{"compound": "HoCr2Si2", "space_group": "No. 139", "method": "r2SCAN meta-GGA", "holmium 5d density of states at the Fermi energy per eV per holmium atom": 0.41, "chromium 3d density of states at the Fermi energy per eV per chromium atom": 0.57, "silicon 3p density of states at the Fermi energy per eV per silicon atom": 0.19}
{"compound": "C5H9N5S", "space_group": "P21/c", "method": "r2SCAN+rVV10", "theoretical min. direct gap [eV]": 3.64}